DFT results

La₂ScSe₅Zn (space group Cmc2₁, No. 36) by r2SCAN → mean net atomic charge of La from Bader analysis 1.77 e, mean net atomic charge of Zn from Bader analysis 0.76 e, mean net atomic charge of Sc from Bader analysis 1.72 e, mean net atomic charge of Se from Bader analysis -1.21 e
Cu₂GaHf (space group P6₃/mmc, No. 194) by r2SCAN → mean net atomic charge of Cu from Bader analysis -0.72 e, mean net atomic charge of Hf from Bader analysis 1.63 e, mean net atomic charge of Ga from Bader analysis -0.19 e
Bi₂O₆Te (space group P2₁/c, No. 14) by r2SCAN → mean net atomic charge of Bi from Bader analysis 1.99 e, mean net atomic charge of Te from Bader analysis 3.40 e, mean net atomic charge of O from Bader analysis -1.23 e
AtBi₅Ca₈ (space group I4̄, No. 82) by r²SCAN+rVV10 → mean net atomic charge of Ca from Bader analysis 1.38 e, mean net atomic charge of Bi from Bader analysis -2.01 e, mean net atomic charge of At from Bader analysis -0.94 e
C₁₅H₁₃BrCl₂N₂O₃ (space group P1̄, No. 2) by r²SCAN+rVV10 → mean net atomic charge of C from Bader analysis 0.33 e, mean net atomic charge of H from Bader analysis 0.15 e, mean net atomic charge of O from Bader analysis -1.24 e, mean net atomic charge of N from Bader analysis -1.34 e, mean net atomic charge of Br from Bader analysis -0.06 e, mean net atomic charge of Cl from Bader analysis -0.21 e
Fe₂V (space group I4/mmm, No. 139) by r2SCAN → mean net atomic charge of V from Bader analysis 0.82 e, mean net atomic charge of Fe from Bader analysis -0.41 e
AlCaGaSe₄ (space group P4/nbm, No. 125) by r²SCAN+rVV10 → mean net atomic charge of Ca from Bader analysis 1.56 e, mean net atomic charge of Ga from Bader analysis 1.04 e, mean net atomic charge of Al from Bader analysis 2.23 e, mean net atomic charge of Se from Bader analysis -1.21 e
Ge₂Pt₂Y (space group C2/m, No. 12) by r2SCAN → mean net atomic charge of Y from Bader analysis 1.83 e, mean net atomic charge of Pt from Bader analysis -1.04 e, mean net atomic charge of Ge from Bader analysis 0.13 e
La5Ru3Ge2 (space group I213) by r2SCAN → mean net atomic charge of La from Bader analysis 1.13 e, mean net atomic charge of Ru from Bader analysis -1.37 e, mean net atomic charge of Ge from Bader analysis -0.77 e
C₈H₄Cl₂N₂ (space group C2/c, No. 15) by r²SCAN+rVV10 → mean net atomic charge of C from Bader analysis 0.32 e, mean net atomic charge of H from Bader analysis 0.09 e, mean net atomic charge of N from Bader analysis -1.27 e, mean net atomic charge of Cl from Bader analysis -0.21 e
copper monotelluride (space group P3̄m1, No. 164) by r²SCAN+rVV10 → mean net atomic charge of Cu from Bader analysis 0.16 e, mean net atomic charge of Te from Bader analysis -0.16 e
IrScZn₂ (space group Pmmn, No. 59) by r2SCAN → mean net atomic charge of Sc from Bader analysis 1.58 e, mean net atomic charge of Ir from Bader analysis -1.57 e, mean net atomic charge of Zn from Bader analysis 0.00 e
Cs₂PbTe₄Zn₂ (space group C2/m, No. 12) by r²SCAN+rVV10 → mean net atomic charge of Cs from Bader analysis 0.76 e, mean net atomic charge of Pb from Bader analysis 0.80 e, mean net atomic charge of Zn from Bader analysis 0.59 e, mean net atomic charge of Te from Bader analysis -0.87 e
CuSnTe2 (space group P2/m) by r²SCAN+rVV10 → mean net atomic charge of Cu from Bader analysis 0.22 e, mean net atomic charge of Sn from Bader analysis 0.78 e, mean net atomic charge of Te from Bader analysis -0.50 e
Al₆Ga₂Ir (space group P6̄2m, No. 189) by r2SCAN → mean net atomic charge of Ir from Bader analysis -4.93 e, mean net atomic charge of Ga from Bader analysis -1.87 e, mean net atomic charge of Al from Bader analysis 1.45 e
HfIrPtZn (space group I4̄m2, No. 119) by r2SCAN → mean net atomic charge of Hf from Bader analysis 1.87 e, mean net atomic charge of Ir from Bader analysis -1.14 e, mean net atomic charge of Pt from Bader analysis -1.12 e, mean net atomic charge of Zn from Bader analysis 0.40 e
Y2ScAgO (space group P4/mmm) by r2SCAN → mean net atomic charge of Y from Bader analysis 1.45 e, mean net atomic charge of Sc from Bader analysis 1.23 e, mean net atomic charge of Ag from Bader analysis -2.53 e, mean net atomic charge of O from Bader analysis -1.60 e
neptunium trihydride (space group Cmc2₁, No. 36) by r2SCAN → mean net atomic charge of Np from Bader analysis 1.80 e, mean net atomic charge of H from Bader analysis -0.60 e
Sr2PdPt (space group P4/mmm) by r2SCAN → mean net atomic charge of Sr from Bader analysis 1.33 e, mean net atomic charge of Pd from Bader analysis -1.21 e, mean net atomic charge of Pt from Bader analysis -1.45 e
umbite (K₂ZrSi₃O₉·H₂O) by r2SCAN → mean net atomic charge of K from Bader analysis 0.89 e, mean net atomic charge of Zr from Bader analysis 2.76 e, mean net atomic charge of H from Bader analysis 0.62 e, mean net atomic charge of Si from Bader analysis 3.33 e, mean net atomic charge of O from Bader analysis -1.58 e
CrF₆Fr₂K (space group Fm3̄m, No. 225) by r²SCAN+U → mean net atomic charge of Fr from Bader analysis 0.94 e, mean net atomic charge of K from Bader analysis 0.89 e, mean net atomic charge of Cr from Bader analysis 2.05 e, mean net atomic charge of F from Bader analysis -0.80 e
CoFe₆Ir (space group Cmmm, No. 65) by r2SCAN → mean net atomic charge of Fe from Bader analysis 0.24 e, mean net atomic charge of Co from Bader analysis -0.15 e, mean net atomic charge of Ir from Bader analysis -1.27 e
Ge₂Mn₁₃ (space group P1̄, No. 2) by r2SCAN → mean net atomic charge of Mn from Bader analysis 0.14 e, mean net atomic charge of Ge from Bader analysis -0.90 e
K₄NbO₁₂U₃ (space group Im3̄m, No. 229) by r²SCAN+U → mean net atomic charge of K from Bader analysis 0.85 e, mean net atomic charge of U from Bader analysis 2.84 e, mean net atomic charge of Nb from Bader analysis 2.88 e, mean net atomic charge of O from Bader analysis -1.23 e